DFT results

Crystal & Space group & Theory & Remark & Result & experimental value \\
\hline
hexagonal Ni$_{2}$P & - & DFT-r2SCAN & - & density 7.54 g/cm³; energy above competing phases 33 meV/atom; cohesive energy 4.72 eV/atom; states at Fermi level 0.64 per eV per atom & density = 7.33 g/cm³ (hexagonal, theoretical density) \\
Cm AlGa$_{3}$N$_{4}$(010) [wurtzite (11-20)]/I-42d CuInS$_{2}$(103) & - & r2SCAN+rVV10 & - & work of separation 1.09 J/m²; shortest distance across 1.79 Å; interface dipole -0.858 eV & - \\
R-3m RbSmSe$_{2}$(10-14) deposited on Fd-3m Ge(100) & - & r2SCAN+rVV10 with HSE06 band edges & 4f levels left out & valence offset (film less substrate) -1.59 eV; conduction offset (film less substrate) 0.255 eV & - \\
In$_{2}$GeSe & I-42d & HSE06 with spin-orbit coupling where it matters, at 300 K & - & density-of-states mass of the electrons in HSE06 0.03 mₑ & - \\
Pnma SrZrO$_{3}$(001) deposited on Fm-3m Mg$_{2}$Sn(110) & - & r2SCAN+rVV10 with HSE06 band edges & - & valence offset (film less substrate) -4.78 eV; conduction offset (film less substrate) 0.480 eV & - \\
I-42d ZnSnAs$_{2}$(101) deposited on C2/m AlWO$_{4}$(20-1) & - & r2SCAN+rVV10 with HSE06 band edges & - & valence offset (film less substrate) 1.76 eV; conduction offset (film less substrate) 0.0706 eV & - \\
R-3m BaSiF6(11-20) on P41212 TeO2(101) & - & r2SCAN+rVV10 with HSE06 band edges & - & valence offset (film less substrate) -3.27 eV; conduction offset (film less substrate) 2.92 eV & - \\
Ag3Al on amorphous HfO2 & - & DFT-r2SCAN & a learned potential made the glass & work function of the parted electrode 4.25 eV; unrelaxed work of separation 1.10 J/m² & - \\
ZrSe$_{2}$/SiH vdW heterojunction & - & HSE06 with r2SCAN's spin-orbit shift & - & calculated lower sheet's gap 2.91 eV; calculated upper sheet's gap 1.08 eV & - \\
ZnO(10−10)–In(101) interface & - & r2SCAN+rVV10 & - & spacing 2.21 Å & - \\
P6$_{3}$/mmc InSe(0001)/Imm2 SrSi$_{6}$N$_{8}$(010) & - & r2SCAN+rVV10 & - & work of separation 0.232 J/m²; shortest distance across 3.20 Å; interface dipole -0.0651 eV & - \\
K-doped Cu at 800 K & - & DFT-r2SCAN & - & free energy of segregation to grain boundaries -1.80 eV; segregation energy at the deepest site -1.99 eV; volume added per dissolved atom 16.7 Å³ & - \\
Pm-3m SrTiO$_{3}$(110)/F-43m GaSb(110), coincidence cell 2 & - & r2SCAN+rVV10 & - & work of separation 0.314 J/m²; shortest distance across 1.87 Å; interface dipole 0.423 eV & - \\
Pm-3m LaAlO3(110) on C2/c Bi2Se3O10(100) & - & r2SCAN+rVV10 with HSE06 band edges & - & valence offset (film less substrate) 0.823 eV; conduction offset (film less substrate) 1.00 eV & - \\
AcTe$_{3}$ (2L) & - & r2SCAN+rVV10 & - & normal stiffness 43.1 GPa/nm; shear stiffness 11.7 GPa/nm; gap between the layers' outermost nuclei 3.76 Å & - \\
Fm-3m TiN(100)/Pm-3m LaAlO$_{3}$(110) & - & r2SCAN+rVV10 & this method failed a lab check: work of separation & work of separation 1.28 J/m² & - \\